First-principles data

| Crystal | Space group | Case | Functional | Sn IS vs. CaSnO$_3$ or SnO$_2$ [mm/s] | Sn quadrupole splitting [mm/s] | V$_{zz}$(Sn) [×10²¹ V/m²] | tin electric field gradient (EFG) asymmetry parameter |
|---|---|---|---|---|---|---|---|
| AgBaInSn$_2$ | I-4m2 | 119Sn Mössbauer spectrum | r2SCAN | 1.98 | 1.04 | -12.2 | 0.42 |
| HgK$_2$Sn | Cmcm | 119Sn Mössbauer spectrum | r2SCAN | 2.10 | 0.75 | -9.00 | 0.08 |